[r²SCAN+rVV10] α-cristobalite SiO2(101) with a single-silanol density of 4.9 nm⁻², band of the Zn-C stretch of CH2 bonded to C and Zn (one mode per cell) at the reacting site after the step O-SiMe3* + ZnEt2 → O-ZnEt* + SiMe3Et (earlier: SiMe3(NMe2) binds at O-H and loses NMe2 as HNMe2), A_cell = 1.6 nm² (remark: the product may have lower forms): avg. bond length (stretching bonds) = 1.928 Å, k∥ (Cartesian, interatomic, along the bond) = 12.1 eV/Å²